Simulation summary

Formula	Case	Functional	Remark	Result
α-BeO	magnesium substituting for beryllium, charge state -2, free-carrier scattering neglected, defect concentration 1 × 10²⁰ cm⁻³, directionally averaged	PBEsol (partly with r2SCAN force constants) + T-matrix and Boltzmann transport	the same calculation in r2SCAN missed its lab check on dopants that give free carriers; the defect's scattering is probably a little low	κL reduction at room temperature 74 %; defect-induced thermal resistivity at room temperature 7.6 m K/kW
S vacancy near the interface of a-HfO2 on ML WS2	1.5 Å into the monolayer WS2 from interface 1, total charge +1, reaction: H in the S vacancy → the vacancy + H on a nearby anion	r2SCAN+rVV10	one path at one site in one model; not checked against measurements	forward energy barrier 1.71 eV; reverse barrier 2.72 eV; energy difference between final and initial states, E_f − Ei -1.01 eV
near-interfacial V_O defect containing 2 added H atoms, a-Al2O3 on a-InGaZnO4	z = 6.6 Å into amorphous InGaZnO4, with z = 0 at interface 2	r²SCAN	one site in one model; a lower structure may be missing; the passivant doesn't stay bonded at the defect; a nearby site is lower; a lower state of another sort isn't counted; an unsure charge correction; includes a wider rearrangement of the stack; not checked against measurements	interstitial-H binding energy (positive if bound) relative to 2 separate H_i 4.7 Å into amorphous InGaZnO4, Fermi energy at the a-InGaZnO4 VBM -0.91 eV; E_bind (>0 if bound) with respect to 2 separate H_i at 4.7 Å inside a-InGaZnO4, EF at the a-InGaZnO4 mid-gap -0.91 eV; dissociation energy into 2 separate interstitial H atoms 4.7 Å into amorphous InGaZnO4 (positive if bound), Fermi level at the conduction band minimum of amorphous InGaZnO4 -0.91 eV
clean Si(001)-2×1, calculated in a cell of four dimers	reaction PH3(g) → PH2* + H* (dissociative adsorption) at the two atoms of one dimer (bare Si and bare Si), 1.18 nm² cell	r2SCAN+rVV10	-	TS distance between the P and Si atoms that become bonded 2.28 Å; TS distance between the H and Si atoms that become bonded 2.05 Å; transition-state interatomic distance of the P–H bond broken in the reaction 1.57 Å; lower bound on the magnitude of the imaginary frequency at the transition state 911 cm^-1
the reaction Ir(EtCp)* + O* → Ir* + cyclo[C(CH2CH3)(O)CHCHCHCH]* on Ir(211)	-	optB88-vdW//rev-vdW-DF2	the same calculation in rev-vdW-DF2 missed its lab check; the saddle is only one stage's, and another may be higher; DFT didn't follow the whole path	E_act vs. separately adsorbed reactants 2.77 eV
scission of surface-bound AlH(CH3)2I into surface-bound AlH(CH3)I and CH3 on the Al/Sc termination of Al3Sc(111)	-	RPBE//rev-vdW-DF2	this method puts whole depositions too far uphill	reaction energy at infinite separation of the adsorbed species 0.03 eV
Sr-doped polar orthorhombic HfO2 (Pca2₁) with Sr on 3.12% of cation sites and charge-compensating vacancies on 1.56% of O sites	(111) film, biaxial strain ε = +1%, one Hf31SrO63 quasirandom cell, lowest-lying unconstrained +P to −P path found, 32 f.u.	r2SCAN+rVV10	not checked against measurements	switching barrier Eb 52.1 meV per formula unit
gas-phase dissociative ionization e⁻ + HfCpF → HfF + Cp⁺ + 2 e⁻	-	B2GP-PLYP-D3(BJ)//ωB97X-D3(BJ)	not checked against measurements	thermochemical threshold at 0 K 12.58 eV